formula	symmetry	case	functional	remark	result
N in place of O at the 180° domain wall on (010) in polar orthorhombic (Pca21) HfO2	-	with the tetragonal pattern reversed and the polar layers in register, which is locally Pbca, at +1% biaxial strain across the polar axis, charge -1, defect at (0.25, 0.25, 0.25) of the non-polar parent's cell, 4-fold O site, one defect per 53 Å² of wall, wall moving with oxygen crossing the cation plane	LDA on r2SCAN+rVV10 geometries	not checked against measurements; uncorrected for its images' field, which can attract the wall	Eb (wall step through the defect, easier direction) 0.884 eV; energy barrier for the domain wall to step through the defect in the harder direction 0.886 eV; overall energy barrier for the domain wall to pass the defect, easier direction 0.947 eV; Ea for domain-wall motion past the defect (overall, hard direction) 0.952 eV
bare Ru(0001)	-	reaction Ru(EtCp)(dmpd) → C14H19Ru* + H* (by C-H scission; Ru(EtCp)(dmpd) = (2,4-dimethylpentadienyl)(ethylcyclopentadienyl)ruthenium) at a full inhibitor layer of trimethoxy(propyl)silane (bound by Si(nPr)(OMe)3 → SiC6H15O3* + ½ H2; 1.9 per nm²), less one molecule per cell,, 1.57 nm² cell, gas at 10 Pa	transition-state theory on rev-vdW-DF2//r2SCAN+rVV10	not checked against measurements; assumes that the H is carried off; with estimated vibrations	log10 of the net rate per site in s⁻¹ at 150 °C, ignoring competing reactions 4.2; log10 of the net rate per site in s⁻¹ at 250 °C, ignoring competing reactions 4.1; log10 of the net rate per site in s⁻¹ at 350 °C, ignoring competing reactions 4.1
layered hexagonal (held flat) Al0.75Sc0.25N with Y on 4.17% of the cation sites	-	stress-free, one quasi-random Al34Sc12Y2N48 cell	r2SCAN+rVV10	-	V per cation 21.83 Å3; c/a axial ratio 1.259
aqueous cleavage of the Si-O bond of Si(CH3)3-OSi(OH)3 (a cluster model of a silylated oxide or low-k film) by F⁻	-	1 M etchant, 3 more waters treated explicitly, associative channel	r2SCAN-D4/SMD//B3LYP-D4	this method missed its lab check	free energy of activation ΔG_act (25 °C, max. rise from reactants or any prior minimum) 87.9 kJ mol⁻¹; per-bond log10 TST rate (rate in s⁻¹) for 1 M etchant at T = 25 °C -2.6
corundum-type Ga2O3	-	substitutional molybdenum impurity at the gallium site, defect charge of +3	PBEsol	-	molybdenum–oxygen distance for the 3 closest oxygen neighbors 1.81 Å; Mo–O bond-stretching force constant (3 nearest O neighbours) 20.0 eV/Å²; Mo–O distance (4th to 6th nearest O atoms) 2.04 Å; radial spring constant between molybdenum and the 4th to 6th closest oxygen atoms 3.8 eV/Å²
diamond cubic Si	No. 227	nickel on a lattice site, charge -1, spin 1/2, about Cs symmetry, nucleus: Si with 4 Si at 2.35 to 2.36 Å, 3.85 Å from the atom with the most spin, mean of 2 alike	HSE06	not the lowest state that a search found; the ground state is unsure	integrated spin magnetization in the atom's Voronoi volume 0.034 electrons; Ns↑ − Ns↓ in the atom's PAW sphere 0.003 electrons; Np↑ − Np↓ in the atom's PAW sphere 0.009 electrons; integrated d spin density inside the atomic PAW sphere 0.002 electrons
Ru-doped Σ13 (510)[001] symmetric tilt grain boundary in bcc Mo	-	0.76 nm² per solute atom	r2SCAN	not checked against measurements	surface segregation energy from a substitutional site in bulk Mo, solute at its most stable site on either fracture surface (negative if bound) -1.22 eV
bare β-Si3N4 (0001) surface	-	C atom (in C9H24HfN3; bonded to 3 H, C and Hf) of the adsorbed product of the step Hf(NEtMe)4 → Hf(NEtMe)3* + NEtMe*, at a coverage of 0.67/nm²	PBEsol ΔSCF on r2SCAN+rVV10 geometries	not checked against measurements; the surface is metastable, as it has a lower form; the product may have lower forms	C 1s core-level shift vs. C bound to 3 H and another C in gas-phase TEMAH 1.42 eV
gas-phase ion-pair formation e⁻ + Ti(MeCp)F3 → Ti(MeCp)F2⁺ + F⁻ + e⁻	-	-	PBE0-D3(BJ)//ωB97X-D3(BJ)	not checked against measurements	thermochemical threshold at 0 K 9.54 eV
α-cristobalite SiO2(101) with 4.9 single silanols per nm²	-	reaction O-H* + Si(nPr)Cl3 → O-SiCl3* + C3H8 (first ligand exchange), 1.63 nm² cell	transition-state theory on ωB97M-V//r2SCAN+rVV10	r2SCAN+rVV10 missed its lab check on barriers	log10 of the gas-surface reaction rate in s⁻¹ per free site at a reactant gas pressure of 1 Torr and 100 °C -20.4; log10 of the gas-surface reaction rate in s⁻¹ per free site at a reactant gas pressure of 1 Torr and 200 °C -16.4; log10 of the gas-surface reaction rate in s⁻¹ per free site at a reactant gas pressure of 1 Torr and 300 °C -13.7; log10 of the gas-surface reaction rate in s⁻¹ per free site at a reactant gas pressure of 1 Torr and 400 °C -11.8; log10 k (s⁻¹) for barrier crossing from the adsorbed state, 100 °C -15.4; log10 k (s⁻¹) for barrier crossing from the adsorbed state, 200 °C -9.7
AgTi2	No. 139	cell and coordinates from the r²SCAN meta-GGA	LAK + Boltzmann transport with a constant mean free path	not checked against measurements	transverse orbital magnetoresistance Δρ/ρ at Bλ = 100 T nm (averaged over three axes) 0.27 %; transverse orbital magnetoresistance Δρ/ρ at Bλ = 1000 T nm (averaged over three axes) 14 %; longitudinal orbital magnetoresistance Δρ/ρ at Bℓ = 100 T nm, averaged over three axes 0.20 %; longitudinal orbital magnetoresistance Δρ/ρ at Bℓ = 1000 T nm, averaged over three axes 11 %
adsorbate-free Cu(111)	-	F atom (bonded to N; one of 2 alike) of intact adsorbed NF2, at a coverage of 1.14/nm²	r2SCAN on r2SCAN+rVV10 geometries	-	Q_Bader of F (ground state) -0.38 e; Q_Bader of F (final state, incl. core-hole charge) 0.08 e; number of electrons gained by the adsorbate on core-hole formation from Bader analysis, which overestimates the charge transfer 0.68; initial-state ΔBE(F 1s) range across like atoms (max − min) 0.12 eV